First-principles data

HSE06 run on rutile stannic oxide [P4₂/mnm], Ga–N complex (Ga_{Sn}–N_{O}), charge -1, spin 1/2, about C2v symmetry, nucleus: O with 3 Sn at 2.06 to 2.08 Å, 2.97 Å from the atom with the most spin, mean of 4 alike finished: principal component of A(¹⁷O) with the smallest absolute value = -0.23 MHz, principal component of A(¹⁷O) with the second-largest magnitude = -0.48 MHz, ¹⁷O HFC principal value Aii (greatest in magnitude) = -6.55 MHz, core contribution to the ¹⁷O Fermi contact term = 1.31 MHz
DD-PBE0 on HSE06 geometries run on cubic yttrium(III) oxide, Ge–Ge complex (Ge_{Y}–Ge_{Y}), -1 charge state, spin-1/2, at Y sites with 6 and 6 O neighbors at average distances of 2.28 and 2.28 Å respectively, near-C1 symmetry (remark: this charge is never the stable one) finished: total spin-up minus spin-down population of the Ge atoms = 0.50 electrons, total spin-up minus spin-down population of the O atoms = 0.48 electrons, total spin-up minus spin-down population of the Y atoms = 0.02 electrons
r2SCAN run on amorphous indium gallium zinc oxide with an atomic ratio of In:Ga:Zn = 1:1:4, Zn atom (with a share of the trapped electrons; neighbours O at 1.98, 1.98 and 2.16 Å; nearest metal Zn at 2.51 Å; 1.51 Å from the defect) at an O vacancy (charge 0; the missing O was bonded to 1 In and 3 Zn; nearest metals Zn at 1.5 Å, Zn at 1.6 Å, Zn at 1.6 Å, In at 2.4 Å and Zn at 3.6 Å) (remark: a learned potential made the glass) finished: number of s electrons gained within the atom's sphere on introducing the defect = 0.05
LAK on r2SCAN+rVV10 geometries run on 2H-MoS2 (P63/mmc) with Cl on 2.08% of the S sites (7.7×10²⁰ cm⁻³), bulk layered crystal, periodic array of neutral dopants, at the undoped r2SCAN+rVV10 lattice, site symmetry m, no spin-orbit coupling (remark: not checked against measurements; another form is close in energy, and other methods may prefer it; other states lie between the host-like edges) finished: computed change in Eg with doping (host-like valence edge to host-like conduction edge) = -0.013 eV